Computed values

Mg2Zn4TeSSe4 in C2/m by LDA → D(E) averaged from about 0.4 eV below to about 0.4 eV above E_F 0.286 states/eV per atom